Calculated properties

Calculations on Mg16PS15 (space group Fmm2) with r2SCANh (remark: the magnetic order is undecided) yield a largest local moment of 0.40 μ_B, a magnetisation μ_0M of 0.02 T and an energy of the lowest non-ferromagnetic order relative to the ferromagnetic state of 0.0 meV per magnetic atom. With r²SCAN, we obtain for monoclinic NbRuO4 (space group C2/m, No. 12) (remark: the magnetic order is undecided) a largest local moment of 0.60 μ_B, a magnetisation μ_0M of 0.00 T, a spin polarization ratio at the Fermi energy (absolute value) of 0.00 % and an energy of the lowest non-ferromagnetic order relative to the ferromagnetic state of -1 meV per magnetic atom.